Simulation summary

Neutral antisite Ni on the Sc sublattice (Ni_Sc) in L21 GaNi2Sc (32-atom supercell, elemental reference states) was studied in HSE06 (remark: doubtful: it includes the strain energy of another functional's geometry), where its E_form equals 1.81 eV. Within PBEsol, a neutral As self-interstitial (As_i) in rhombohedral Sr8BaAs6 [R-3, no. 148] (30-atom supercell, elemental reference states) is found to have an E_form of 0.54 eV.